Relaxed structures from a DFT study of interstitial Pd in YAl3N4 (Cm)

They can include metastable forms and reference structures, such as a clean host or a free molecule. Learned potentials proposed many of the starting structures, and made any amorphous part.

A periodic cell (Al27N36PdY9, charge -3, atomic moments summing to 0.5 μB), relaxed in r2SCAN with forces of up to 0.14 eV/Å left:
73
Lattice="0 -9.8123 0 9.1326 0 5.0285 -8.6343 -4.9061 5.0669" pbc="T T T"
N 0.232 -4.944 1.377
N 0.23 -1.61 1.376
N 0.049 -8.183 1.478
Al 1.753 -4.902 2.442
Al 1.752 -1.649 2.44
Al -1.439 -8.18 2.548
Al -1.315 -4.925 2.471
N 2.809 -3.274 2.531
Al -1.316 -1.622 2.471
N 2.788 -9.815 2.556
Al 1.561 -8.182 2.555
N 2.789 -6.547 2.559
Al 4.73 -9.791 2.667
Al 4.732 -6.572 2.666
Al 4.724 -3.275 2.672
N -4.377 -3.267 3.413
N -1.273 -3.273 3.424
N -1.388 -9.836 3.534
N -1.388 -6.523 3.532
N 5.049 -4.924 3.532
N 5.048 -1.626 3.533
N -4.64 -9.859 3.642
N 5.043 -8.181 3.588
N -4.638 -6.487 3.644
Al -5.455 -11.591 3.824
Al -5.456 -4.757 3.823
Al -5.495 -8.174 3.884
N 1.016 -11.435 4.196
N 1.017 -4.924 4.197
N 0.96 -8.179 4.291
Al 6.609 -4.939 4.492
Al 6.609 -1.607 4.492
Al 0.174 -9.834 4.65
Al 6.598 -8.18 4.557
Al 0.175 -6.525 4.649
Al 0.241 -3.274 4.579
Y 3.193 -8.177 4.781
Y 3.216 -4.926 4.76
Y 3.21 -1.618 4.758
Y -2.815 -13.089 5.027
Y -8.248 -11.514 5.081
Y -2.951 -9.833 5.109
Y -8.323 -8.184 5.072
Y -2.949 -6.531 5.109
Y -8.246 -4.848 5.082
Pd -5.614 -13.081 5.822
N 3.408 -3.271 6.103
N 3.392 -9.811 6.159
N 3.393 -6.546 6.16
N -2.577 -11.472 6.425
N -2.589 -8.183 6.42
N -2.579 -4.894 6.427
N 6.185 -4.941 6.371
N 6.185 -1.603 6.371
N 6.094 -8.178 6.466
N -0.012 -3.273 6.505
N -0.014 -9.823 6.566
N -0.015 -6.535 6.565
Al 5.224 -3.27 6.709
Al 5.125 -9.828 6.878
Al 5.126 -6.525 6.879
Al -0.854 -11.463 7.182
Al 1.831 -9.82 7.217
Al -0.866 -8.179 7.175
Al 1.83 -6.534 7.216
Al -0.855 -4.894 7.182
Al 1.821 -3.271 7.161
N 1.971 -11.461 8.111
N 1.969 -4.892 8.109
N 1.949 -8.176 8.152
N -1.122 -11.474 9.082
N -1.162 -8.179 9.07
N -1.121 -4.884 9.082

A periodic cell (Al27N36PdY9, charge -4), relaxed in r2SCAN with forces of up to 0.15 eV/Å left:
73
Lattice="0 -9.8123 0 9.1326 0 5.0285 -8.6343 -4.9061 5.0669" pbc="T T T"
N 0.224 -4.943 1.39
N 0.227 -1.606 1.391
N 0.033 -8.178 1.471
Al 1.755 -4.888 2.446
Al 1.554 -8.175 2.541
Al -1.325 -4.93 2.48
Al 1.755 -1.655 2.452
Al -1.324 -1.614 2.479
N 2.791 -9.814 2.558
Al -1.455 -8.179 2.551
N 2.791 -6.542 2.56
Al 4.737 -9.793 2.671
Al 4.737 -6.568 2.668
N 2.809 -3.271 2.697
Al 4.731 -3.273 2.679
N -4.362 -3.273 3.415
N -1.277 -3.271 3.424
N -1.416 -9.829 3.548
N -1.418 -6.527 3.547
N 5.06 -4.927 3.537
N 5.059 -1.62 3.541
N -4.636 -9.903 3.58
N 5.051 -8.18 3.579
N -4.641 -6.458 3.586
Al -5.448 -11.595 3.794
Al -5.45 -4.763 3.79
Al -5.489 -8.185 4.026
N 0.994 -11.42 4.203
N 0.995 -4.935 4.2
N 0.944 -8.177 4.274
Al 6.625 -4.933 4.49
Al 6.626 -1.613 4.49
Al 6.608 -8.178 4.55
Al 0.239 -3.273 4.573
Al 0.153 -9.825 4.658
Al 0.152 -6.53 4.658
Y 3.207 -4.907 4.745
Y 3.202 -1.64 4.747
Y 3.183 -8.178 4.76
Y -2.808 -13.09 5.03
Y -8.228 -11.504 5.082
Y -3.023 -9.806 5.114
Y -8.283 -8.181 5.084
Y -3.021 -6.557 5.115
Y -8.23 -4.854 5.084
Pd -5.62 -13.088 5.803
N 3.389 -9.81 6.122
N 3.385 -6.545 6.123
N 3.413 -3.275 6.119
N -2.582 -11.459 6.417
N -2.558 -8.181 6.445
N 6.095 -8.179 6.446
N -2.583 -4.906 6.42
N 6.194 -4.939 6.361
N 6.195 -1.609 6.359
N -0.022 -3.273 6.499
N 0.004 -9.821 6.572
N 0.003 -6.537 6.572
Al 5.234 -3.273 6.707
Al 5.116 -9.831 6.854
Al 5.113 -6.528 6.856
Al -0.853 -11.45 7.174
Al 1.859 -9.807 7.218
Al -0.843 -8.179 7.182
Al 1.857 -6.55 7.218
Al -0.852 -4.906 7.175
Al 1.813 -3.273 7.157
N 1.968 -11.465 8.098
N 1.972 -8.178 8.149
N 1.965 -4.891 8.101
N -1.109 -11.472 9.076
N -1.14 -8.179 9.073
N -1.11 -4.883 9.077

A periodic cell (Al27N36PdY9, charge +4), relaxed in HSE06 with forces of up to 0.15 eV/Å left:
73
Lattice="0 -9.8123 0 9.1326 0 5.0285 -8.6343 -4.9061 5.0669" pbc="T T T"
Y 0.131 -3.281 0.094
N -0.186 -8.188 1.21
N 0.224 -5.042 1.298
N 0.221 -1.524 1.303
Al 1.48 -8.188 2.007
Al 1.899 -4.962 2.079
Al 1.898 -1.596 2.078
Al -1.275 -4.994 2.399
Al -1.278 -1.571 2.401
Al -1.451 -8.189 2.524
Al 5.383 -6.468 2.966
N -1.033 -3.284 3.188
N -1.312 -9.856 3.504
N 4.774 -8.187 3.469
N -1.309 -6.523 3.5
N 4.808 -4.843 3.536
N 4.809 -1.718 3.534
N -4.714 -9.831 3.93
N 1.135 -8.189 3.864
N -4.71 -6.538 3.929
N 7.067 -6.537 3.892
N 1.343 -4.964 3.92
N 1.343 -1.599 3.919
N 7.069 -0.027 3.893
N -4.627 -13.09 4.196
Al 0.528 -3.283 4.273
Al -5.642 -11.434 4.351
Al -5.563 -8.184 4.413
Al -5.64 -4.937 4.354
Al 0.333 -9.83 4.452
Al 0.335 -6.548 4.451
Al 6.379 -4.772 4.612
Al 6.38 -1.79 4.61
Al 6.413 -8.19 4.721
Y -2.359 -3.275 4.83
Y 3.094 -8.188 4.897
Y -2.842 -9.839 5.094
Y -2.835 -6.537 5.091
Y 3.235 -4.903 5.066
Y 3.235 -1.663 5.066
N -6.076 -14.54 6.301
N -6.081 -11.643 6.301
N 3.328 -9.776 6.296
N 3.328 -6.601 6.295
Pd -4.474 -13.084 6.409
N -2.629 -11.598 6.354
N -2.574 -8.187 6.412
N -2.613 -4.78 6.352
N 0.098 -3.282 6.355
N 0.059 -9.829 6.47
N -5.805 -8.186 6.524
N 0.064 -6.55 6.469
N 6.058 -4.921 6.535
N 3.448 -3.282 6.476
N 6.058 -1.641 6.535
N 5.958 -8.189 6.569
Al -0.762 -11.48 7.019
Al -0.76 -4.901 7.017
Al 4.995 -9.806 7.12
Al -0.862 -8.188 7.145
Al 4.995 -6.569 7.117
Al 5.158 -3.281 7.092
Al 1.847 -9.79 7.419
Al 1.849 -6.582 7.418
Al 1.858 -3.28 7.406
Al -4.033 -8.186 7.534
Al -3.248 -4.998 8.028
N 1.912 -11.46 8.341
N 1.914 -4.911 8.341
N 1.943 -8.187 8.442
N -1.29 -8.188 9.079
Y 0.451 -11.457 9.969
Y 0.453 -4.921 9.97

A periodic cell (Al27N36PdY9, charge +3, net moment 1 μB), relaxed in HSE06 with forces of up to 0.21 eV/Å left:
73
Lattice="0 -9.8123 0 9.1326 0 5.0285 -8.6343 -4.9061 5.0669" pbc="T T T"
N -0.244 -8.184 1.21
N 0.168 -4.994 1.301
N 0.175 -1.556 1.308
Al 1.425 -8.178 2.007
Al 1.857 -4.956 2.059
Al 1.864 -1.592 2.063
Al -1.306 -4.972 2.419
Al -1.308 -1.59 2.42
Al -1.473 -8.189 2.552
Al 5.432 -6.506 2.995
N -1.069 -3.282 3.262
N -1.316 -9.858 3.514
N -1.312 -6.519 3.511
N 4.841 -4.862 3.523
N 4.847 -1.705 3.516
N 4.884 -8.198 3.599
N -4.71 -9.835 3.942
N 1.134 -8.185 3.863
N -4.71 -6.529 3.942
N 1.324 -4.958 3.906
N 1.33 -1.595 3.908
N -4.628 -3.276 4.004
Al -5.633 -11.455 4.322
Al -5.629 -4.909 4.323
Al 0.499 -3.277 4.318
Al -5.558 -8.184 4.42
Al 0.332 -9.83 4.453
Al 0.334 -6.542 4.453
Al 6.402 -4.777 4.623
Al 6.404 -1.781 4.62
Al 6.455 -8.192 4.779
Y -2.49 -3.294 4.838
Y 3.117 -8.189 4.899
Y 3.237 -4.923 5.016
Y 3.245 -1.639 5.013
Y -2.832 -9.866 5.111
Y -8.512 -8.18 5.119
Y -2.826 -6.532 5.108
N -6.153 -14.533 6.274
N -6.169 -11.623 6.268
N 3.337 -9.778 6.296
N 3.34 -6.6 6.295
N -2.592 -11.605 6.38
N -2.563 -8.199 6.401
N -2.545 -4.806 6.371
N 0.132 -3.281 6.367
N 3.413 -3.28 6.364
Pd -4.597 -13.074 6.478
N 0.074 -9.825 6.464
N -5.806 -8.182 6.527
N 0.088 -6.563 6.465
N 6.041 -4.913 6.538
N 6.041 -1.646 6.536
N 5.96 -8.186 6.62
Al -0.74 -11.487 7.018
Al -0.725 -4.903 7.012
Al 4.999 -9.81 7.128
Al -0.853 -8.191 7.137
Al 5 -6.56 7.128
Al 5.09 -3.278 7.104
Al 1.856 -9.8 7.407
Al 1.862 -6.585 7.409
Al 1.869 -3.282 7.363
Al -4.008 -8.191 7.54
Al -3.19 -4.971 8.042
N 1.921 -11.47 8.314
N 1.923 -4.909 8.313
N 1.966 -8.193 8.428
N -1.515 -11.433 8.978
N -1.508 -4.944 8.981
N -1.294 -8.188 9.065
Y 0.499 -11.438 9.984
Y 0.502 -4.929 9.986

A periodic cell (Al27N36PdY9, charge +2, net moment 2 μB), relaxed in HSE06 with forces of up to 0.18 eV/Å left:
73
Lattice="0 -9.8123 0 9.1326 0 5.0285 -8.6343 -4.9061 5.0669" pbc="T T T"
Y -0.08 -6.561 0.053
Y -0.08 -3.248 0.053
N 0.377 -8.211 1.328
N 0.187 -4.905 1.349
N 0.382 -1.601 1.329
Pd -2.075 -9.816 1.631
Al 2.121 -8.173 1.963
Al 2.126 -1.635 1.966
Al 1.899 -4.904 2.08
Al -1.258 -4.903 2.493
Al -0.369 -8.12 2.956
Al -0.366 -1.687 2.956
N 4.641 -8.165 3.263
N 4.638 -1.639 3.259
N 4.738 -4.904 3.38
N -1.049 -6.501 3.524
N -1.045 -3.306 3.525
N -0.972 -9.81 3.55
N -4.752 -9.807 3.881
N -4.621 -6.569 3.93
N -4.619 -3.233 3.928
N 7.176 -9.809 3.989
N 1.246 -8.145 3.994
N 1.412 -4.906 4.008
N 1.249 -1.665 3.994
Al 6.21 -8.17 4.337
Al 6.209 -1.636 4.332
Al -5.47 -4.902 4.393
Al 6.319 -4.903 4.421
Al -5.566 -11.441 4.471
Al -5.567 -8.176 4.472
Al 0.492 -6.415 4.661
Al 0.495 -3.395 4.663
Al 0.603 -9.811 4.811
Y -2.742 -9.81 4.877
Y 3.256 -8.137 4.985
Y -2.679 -6.539 4.999
Y -8.53 -4.906 5.02
Y -2.677 -3.268 4.997
Y 3.262 -1.666 4.989
Y 3.328 -4.904 5.051
N 5.554 -11.366 6.224
N 5.558 -8.248 6.229
N -2.55 -11.402 6.279
N 2.951 -9.806 6.254
N -2.55 -8.218 6.279
N -2.493 -4.903 6.348
N 3.293 -6.546 6.368
N -5.686 -4.902 6.411
N 3.29 -3.262 6.368
N -5.752 -11.406 6.48
N -5.75 -8.214 6.481
N 6.028 -4.901 6.512
N 0.036 -9.809 6.635
N 0.106 -6.53 6.578
N 0.107 -3.276 6.579
Al -0.912 -11.444 7.147
Al 4.615 -9.803 7.054
Al -0.912 -8.175 7.146
Al 5.003 -6.552 7.103
Al 5.001 -3.25 7.101
Al -0.847 -4.902 7.156
Al -4.007 -11.4 7.414
Al -4.007 -8.219 7.415
Al -3.998 -4.901 7.395
Al 1.864 -6.556 7.519
Al 1.863 -3.25 7.52
Al 1.73 -9.809 7.596
N 2.036 -4.903 8.456
N 1.92 -11.459 8.554
N 1.919 -8.158 8.554
N -1.482 -11.471 8.994
N -1.482 -8.147 8.993

A periodic cell (Al27N36PdY9, charge +1, net moment 1 μB), relaxed in HSE06:
73
Lattice="0 -9.8123 0 9.1326 0 5.0285 -8.6343 -4.9061 5.0669" pbc="T T T"
Y -0.055 -9.815 0.048
Y -0.068 -6.561 0.045
Y -0.078 -3.212 0.068
N 0.402 -8.187 1.323
N 0.195 -4.896 1.335
N 0.476 -1.609 1.35
Pd -2.211 -10.372 2.021
Al 2.131 -8.154 1.965
Al 2.218 -1.624 1.977
Al 1.912 -4.899 2.063
Al -1.236 -4.907 2.495
Al -0.384 -8.149 2.927
Al -0.261 -1.696 2.982
N 4.608 -1.629 3.199
N 4.655 -8.15 3.265
N 4.758 -4.896 3.366
N -1.047 -6.514 3.506
N -0.984 -3.317 3.529
N -0.876 -9.804 3.608
N -4.759 -9.786 3.876
N -4.645 -6.548 3.927
N -4.643 -3.227 3.898
N 1.275 -8.12 3.963
N 1.416 -4.915 3.99
N 1.307 -1.679 4.018
Al 6.193 -1.614 4.29
Al 6.217 -8.19 4.369
Al -5.518 -4.886 4.42
Al 6.328 -4.894 4.419
Al -5.564 -11.425 4.457
Al -5.575 -8.163 4.469
Al 0.5 -6.425 4.641
Al 0.542 -3.396 4.693
Al 0.64 -9.798 4.816
Y -2.715 -9.786 4.867
Y -2.672 -3.229 4.932
Y 3.269 -8.107 4.988
Y -2.685 -6.533 4.974
Y 3.326 -4.912 5.026
Y 3.313 -1.674 5.019
N 5.449 -1.588 6.107
N 2.925 -9.782 6.24
N 5.558 -8.243 6.232
N -2.545 -11.391 6.26
N -2.535 -8.199 6.27
N -2.499 -4.866 6.276
N 3.259 -6.516 6.394
N -5.652 -4.868 6.415
N 3.215 -3.31 6.374
N -5.731 -11.389 6.47
N -5.721 -8.227 6.466
N 6.018 -4.894 6.511
N 0.041 -9.801 6.643
N 0.101 -6.518 6.558
N 0.098 -3.269 6.584
Al 4.606 -9.738 7.033
Al -0.912 -11.44 7.142
Al -0.898 -8.161 7.138
Al 4.988 -6.557 7.095
Al -0.87 -4.888 7.137
Al 4.947 -3.257 7.063
Al -3.99 -11.398 7.407
Al -3.995 -8.221 7.396
Al -3.972 -4.868 7.373
Al 1.831 -6.527 7.548
Al 1.822 -13.081 7.554
Al 1.726 -9.799 7.599
N 1.923 -11.447 8.545
N 1.944 -4.898 8.548
N 1.905 -8.153 8.559
N -1.478 -11.469 8.995
N -1.478 -8.132 8.983
N -1.489 -4.901 8.965

A periodic cell (Al27N36PdY9), relaxed in HSE06 with forces of up to 0.11 eV/Å left:
73
Lattice="0 -9.8123 0 9.1326 0 5.0285 -8.6343 -4.9061 5.0669" pbc="T T T"
Y 0.098 -6.563 0.057
N -0.061 -8.291 1.312
N -0.065 -4.842 1.315
N 0.1 -1.663 1.415
Al 1.689 -4.901 2.003
Al 1.597 -8.356 2.095
Pd 3.635 -7.143 2.149
Al 1.816 -1.69 2.127
Al -1.427 -8.225 2.518
Al -1.414 -4.902 2.527
Al -1.39 -1.67 2.509
N 4.715 -1.614 3.443
N -1.32 -9.852 3.526
N 4.92 -8.177 3.508
N -1.254 -6.569 3.457
N -1.31 -3.291 3.542
N 4.982 -4.782 3.567
N -4.689 -9.845 3.916
N 1.237 -4.939 3.889
N -4.714 -3.263 3.932
N 1.174 -8.236 3.95
N -4.644 -6.555 3.955
N 7.208 -6.514 4.034
N 1.246 -1.666 3.993
Al -5.675 -11.444 4.296
Al 0.324 -9.845 4.507
Al -5.525 -8.195 4.451
Al 0.358 -6.566 4.456
Al -5.547 -4.926 4.464
Al 0.353 -3.318 4.478
Al 6.332 -1.62 4.483
Al 6.431 -8.263 4.647
Al 6.473 -4.734 4.712
Y 3.193 -8.185 4.913
Y 3.241 -4.963 4.877
Y 3.197 -1.667 5.045
Y -2.819 -13.001 5.148
Y -2.813 -9.854 5.131
Y -8.557 -8.137 5.055
Y -2.725 -6.529 5.058
N -6.421 -11.34 6.04
N 3.382 -9.787 6.302
N 3.343 -6.564 6.286
N 3.367 -3.369 6.293
N -2.173 -11.412 6.422
N -2.55 -8.17 6.393
N -2.566 -4.883 6.391
N 0.195 -9.735 6.492
N 0.097 -6.54 6.493
N -5.894 -4.981 6.527
N 0.188 -3.368 6.478
N 5.997 -1.654 6.501
N -5.84 -8.217 6.551
N 5.998 -8.197 6.559
N 6.004 -4.902 6.596
Al -0.463 -11.455 7.105
Al 5.045 -9.826 7.114
Al -0.835 -8.163 7.135
Al 5.016 -6.554 7.116
Al -0.851 -4.91 7.127
Al 5.022 -3.295 7.129
Al 1.908 -9.757 7.411
Al 1.886 -6.555 7.433
Al 1.901 -3.373 7.409
Al -3.989 -8.163 7.549
Al -4.013 -4.898 7.531
Al -2.964 -11.32 8.029
N 1.828 -11.47 8.246
N 2.029 -8.172 8.44
N 2.005 -4.951 8.454
N -1.33 -8.086 9.04
N -1.388 -4.927 9.026
Y 0.525 -5.004 10.074

A periodic cell (Al27N36PdY9, charge -1, net moment 1 μB), relaxed in HSE06 with forces of up to 0.19 eV/Å left:
73
Lattice="0 -9.8123 0 9.1326 0 5.0285 -8.6343 -4.9061 5.0669" pbc="T T T"
N 0.241 -4.94 1.377
N 0.239 -1.615 1.377
N 0.078 -8.185 1.464
N 2.803 -3.276 2.345
N 2.789 -6.584 2.446
Al 1.782 -4.914 2.415
Al 1.78 -1.638 2.415
N 2.789 -9.785 2.458
Al 1.599 -8.19 2.525
Al -1.282 -4.923 2.486
Al -1.282 -1.626 2.488
Al -1.391 -8.181 2.556
Al 4.715 -9.793 2.665
Al 4.72 -6.572 2.664
Al 4.691 -3.276 2.663
Al -5.433 -8.165 3.369
N -1.252 -3.276 3.429
N -1.366 -9.837 3.529
N -1.365 -6.523 3.526
N 5.017 -8.182 3.602
N 4.991 -4.922 3.562
N -4.441 -3.26 3.558
N 4.994 -1.631 3.562
Al -5.465 -11.494 3.745
N -4.617 -9.808 3.668
N -4.613 -6.522 3.671
Al -5.467 -4.84 3.75
N 1.076 -11.439 4.193
N 1.08 -4.926 4.193
N 1 -8.181 4.278
Al 6.569 -4.927 4.498
Al 6.57 -1.621 4.499
Al 0.2 -9.835 4.632
Al 6.578 -8.18 4.553
Al 0.201 -6.528 4.629
Al 0.276 -3.276 4.569
Y 3.2 -8.182 4.808
Y 3.225 -4.95 4.847
Y 3.221 -1.6 4.839
Y -2.732 -13.088 5.065
Y -8.306 -11.503 5.097
Y -2.905 -9.828 5.114
Y -8.385 -8.184 5.084
Y -2.9 -6.539 5.115
Y -8.303 -4.865 5.096
Pd -5.548 -13.043 5.725
N 3.414 -3.274 6.178
N 3.401 -9.773 6.253
N 3.403 -6.596 6.261
N -2.586 -11.463 6.437
N -2.62 -8.185 6.423
N -2.591 -4.903 6.436
N 6.177 -4.912 6.41
N 6.179 -1.629 6.412
N 6.112 -8.177 6.488
N -0.022 -3.274 6.505
N -0.038 -9.819 6.556
N -0.041 -6.54 6.553
Al 5.222 -3.269 6.804
Al 5.202 -9.848 6.88
Al 5.204 -6.503 6.883
Al -0.874 -11.459 7.196
Al 1.756 -9.82 7.235
Al -0.904 -8.18 7.177
Al 1.753 -6.533 7.236
Al -0.877 -4.899 7.196
Al 1.787 -3.271 7.195
N 1.941 -11.451 8.145
N 1.941 -4.901 8.142
N 1.91 -8.175 8.213
N -1.155 -11.461 9.097
N -1.198 -8.18 9.075
N -1.154 -4.897 9.096

A periodic cell (Al27N36PdY9, charge -4), relaxed in HSE06 with forces of up to 0.13 eV/Å left:
73
Lattice="0 -9.8123 0 9.1326 0 5.0285 -8.6343 -4.9061 5.0669" pbc="T T T"
Y 0.287 -6.651 0.192
N -0.048 -4.896 1.376
N -0.013 -1.846 1.392
N 0.058 -8.379 1.469
Al 1.798 -1.883 2.014
Pd 3.541 -7.185 2.078
Al 1.749 -4.782 2.109
Al 1.75 -8.846 2.312
Al -1.418 -8.252 2.589
Al -1.425 -4.925 2.581
Al -1.405 -1.701 2.586
N 2.905 -3.307 2.691
Al 4.804 -3.226 2.732
Al 4.754 -9.708 2.766
N -1.39 -6.592 3.534
N -1.48 -9.865 3.616
N 5.063 -8.05 3.638
N -1.41 -3.337 3.61
N 5.004 -1.575 3.58
N -4.699 -9.795 3.685
N -4.641 -6.487 3.729
N 5.144 -4.825 3.661
N -4.753 -3.234 3.841
N 0.981 -11.443 3.984
N 1.076 -5.003 3.969
N 1.027 -8.27 4.089
Al -5.647 -11.346 4.165
Al -5.601 -8.118 4.171
Al -5.63 -4.955 4.256
Al 0.243 -6.598 4.509
Al 0.264 -3.324 4.51
Al 0.165 -9.86 4.596
Al 6.52 -1.608 4.599
Al 6.586 -8.222 4.688
Y 3.208 -4.849 4.702
Al 6.627 -4.761 4.741
Y 3.095 -1.64 4.691
Y 3.152 -8.173 4.82
Y -8.406 -8.27 4.987
Y -2.909 -6.516 5.131
Y -8.417 -5.073 5.122
Y -2.925 -13.011 5.198
Y -3.053 -9.833 5.208
N -6.197 -10.974 5.929
N -6.245 -5.245 6.036
N 3.382 -9.841 6.138
N 3.361 -6.468 6.14
N 3.357 -3.253 6.162
N -2.225 -11.4 6.436
N -2.554 -8.17 6.437
N 0.132 -9.768 6.531
N 6.069 -8.18 6.525
N 0.021 -6.518 6.486
N -2.59 -4.858 6.47
N 0.14 -3.326 6.482
N 6.066 -1.65 6.523
N 6.057 -4.868 6.569
Al 5.053 -9.833 6.966
Al 5.035 -6.503 6.973
Al 5.006 -3.248 7.035
Al -0.503 -11.446 7.165
Al -0.816 -8.16 7.15
Al 1.855 -6.494 7.245
Al -0.836 -4.891 7.172
Al 1.912 -9.778 7.268
Al 1.898 -3.302 7.302
Al -2.935 -11.335 8.087
N 1.958 -8.131 8.137
N 1.832 -11.439 8.235
N 1.929 -4.902 8.257
N -1.226 -8.097 9.048
N -1.249 -11.415 9.094
N -1.25 -4.885 9.077

A periodic cell (Al27N36PdY9, charge -3, net moment 1 μB), relaxed in HSE06:
73
Lattice="0 -9.8123 0 9.1326 0 5.0285 -8.6343 -4.9061 5.0669" pbc="T T T"
Y 0.253 -6.588 0.16
N -0.085 -8.319 1.389
N -0.066 -4.857 1.376
N -0.074 -1.803 1.368
Al 1.742 -1.834 2.033
Pd 3.574 -7.237 2.098
Al 1.736 -4.764 2.102
Al 1.593 -8.681 2.226
Al -1.48 -8.228 2.594
Al -1.438 -4.907 2.588
Al -1.429 -1.692 2.599
N 2.901 -3.282 2.677
Al 4.798 -3.244 2.72
N -1.413 -6.58 3.543
N -1.48 -9.847 3.606
N 5.072 -8.086 3.606
N -1.426 -3.316 3.623
N 5.029 -1.611 3.612
N -4.706 -9.809 3.722
N 5.131 -4.839 3.655
N -4.694 -6.474 3.765
N 0.992 -11.43 3.949
N -4.791 -3.254 3.861
N 1.021 -8.265 4.023
N 1.066 -4.999 3.954
Al -5.661 -11.361 4.203
Al -5.622 -8.135 4.192
Al -5.687 -4.942 4.311
Al 0.239 -6.598 4.484
Al 0.268 -3.312 4.483
Al 0.171 -9.854 4.564
Y 3.196 -4.864 4.695
Al 6.607 -4.774 4.747
Y 3.106 -1.664 4.685
Al 6.52 -1.712 4.687
Y 3.161 -8.193 4.786
Al 6.582 -8.147 4.755
Y -8.407 -8.24 4.991
Y -2.931 -6.526 5.134
Y -8.506 -5.048 5.093
Y -2.949 -13.032 5.218
Y -3.021 -9.847 5.204
N -6.241 -11.051 5.982
N 3.377 -9.85 6.119
N 3.36 -6.501 6.117
N -6.339 -5.145 6.107
N 3.372 -3.264 6.152
N -2.197 -11.425 6.424
N -2.55 -8.172 6.433
N -2.392 -4.884 6.406
N 0.139 -9.771 6.501
N 0.091 -6.56 6.46
N 0.212 -3.303 6.454
N 6.01 -8.168 6.553
N 6.04 -4.874 6.579
N 6.04 -1.664 6.559
Al 5.022 -9.841 6.986
Al 5.002 -6.495 7.003
Al -0.481 -11.452 7.134
Al -0.805 -8.17 7.141
Al -0.646 -4.903 7.071
Al 4.993 -3.267 7.065
Al 1.886 -6.529 7.245
Al 1.915 -9.784 7.258
Al 1.938 -3.291 7.31
Al -3.155 -14.688 8.042
Al -2.93 -11.337 8.066
N 1.958 -8.153 8.14
N 1.835 -11.433 8.234
N 1.88 -4.917 8.256
N -1.39 -14.7 9.028
N -1.226 -8.127 9.047
N -1.274 -11.413 9.1

A periodic cell (Al27N36PdY9, charge +2), relaxed in HSE06 with forces of up to 0.17 eV/Å left:
73
Lattice="0 -9.8123 0 9.1326 0 5.0285 -8.6343 -4.9061 5.0669" pbc="T T T"
Y -0.081 -6.562 0.057
Y -0.084 -3.225 0.062
N 0.404 -8.197 1.317
N 0.196 -4.895 1.344
N 0.4 -1.591 1.335
Pd -2.266 -9.923 1.904
Al 2.138 -8.166 1.949
Al 2.154 -1.622 1.953
Al 1.908 -4.899 2.077
Al -1.24 -4.902 2.495
Al -0.347 -8.126 2.933
Al -0.309 -1.688 2.969
N 4.637 -1.632 3.228
N 4.656 -8.173 3.254
N 4.738 -4.903 3.383
N -1.038 -6.51 3.504
N -1.023 -3.3 3.516
N -0.919 -9.805 3.585
N -4.622 -13.038 3.92
N -4.784 -9.805 3.899
N -4.622 -6.571 3.932
N 7.144 -6.575 3.938
N 1.265 -8.126 3.972
N 1.424 -4.904 4.007
N 1.271 -1.669 3.998
Al 6.231 -8.216 4.321
Al 6.217 -1.598 4.289
Al -5.485 -4.899 4.4
Al 6.318 -4.901 4.423
Al -5.575 -11.441 4.482
Al -5.578 -8.17 4.484
Al 0.502 -6.415 4.648
Al 0.514 -3.395 4.67
Al 0.631 -9.797 4.833
Y -2.739 -9.804 4.878
Y 3.262 -8.141 4.96
Y -2.666 -6.551 4.979
Y -2.667 -3.25 4.971
Y 3.28 -1.662 4.973
Y 3.337 -4.912 5.06
N 5.521 -11.268 6.173
N 2.86 -9.801 6.226
N 5.578 -8.372 6.238
N -2.547 -11.399 6.278
N -2.548 -8.216 6.282
N -2.488 -4.897 6.296
N 3.326 -6.569 6.38
N -5.664 -4.891 6.402
N 3.304 -3.256 6.374
N -5.735 -11.396 6.483
N -5.744 -8.214 6.48
N 6.036 -4.901 6.521
N 0.12 -6.534 6.558
N 0.118 -3.272 6.571
N 0.016 -9.808 6.652
Al 4.487 -9.793 7.074
Al -0.911 -8.168 7.147
Al 5.025 -6.572 7.12
Al -0.843 -4.902 7.124
Al 5.005 -3.243 7.104
Al -0.914 -11.45 7.15
Al -3.997 -11.403 7.417
Al -4.006 -8.219 7.411
Al -3.978 -4.896 7.367
Al 1.867 -6.557 7.525
Al 1.861 -3.255 7.529
Al 1.688 -9.809 7.611
N 2.005 -4.908 8.482
N 1.917 -11.461 8.554
N 1.912 -8.159 8.558
N -1.489 -8.136 8.999
N -1.445 -4.907 8.961
Y 0.51 -4.896 10.08
